First-principles data

AlH(acac) adsorbed on Al/Cu-terminated η2-CuAl(001) (axes b < c < a), acac: acetylacetonate by rev-vdW-DF2 → shortest bond from adsorbate Al to surface Cu 2.40 Å, shortest bond from adsorbate Al to surface Al 2.86 Å, shortest bond from adsorbate C to surface Al 2.11 Å, shortest bond from adsorbate O to surface Al 1.88 Å, longest C-C bond length within the adsorbate 1.52 Å, longest Al-O bond length within the adsorbate 1.88 Å
Al(N(CH3)2)3Cl adsorbed on Al/Cu-terminated θ-CuAl2(101) by rev-vdW-DF2 (remark: the surface itself rearranges) → shortest bond from adsorbate Al to surface Cu 2.60 Å, shortest bond from adsorbate Al to surface Al 3.00 Å, shortest bond from adsorbate N to surface Al 1.96 Å, longest Al-N bond length within the adsorbate 2.13 Å, longest C-N bond length within the adsorbate 1.50 Å, Al-Cl bond length within the adsorbate 2.23 Å